* MnCN2 [R-3m]: DFT (r2SCAN) largest spin moment on one atom 4.346 μB
* Ca2Ni2Ga3 [C2/m]: DFT (r2SCAN) volume 18 Å³/atom